Formula & System & Method & Remark & Shortest bond from adsorbate Sb to surface Cu [Å] & Shortest bond from adsorbate O to surface Cu [Å] & Largest change in Sb-O bond length on adsorption [Å] & Largest change in C-O bond length on adsorption [Å] \\
\hline
Sb(OEt)3 adsorbed on bare Cu(111) & 0.67 intact molecules per nm² & r2SCAN+rVV10 & partly dissociated, with a bond stretched by over 18% & 2.48 & 2.01 & 0.404 & 0.013 \\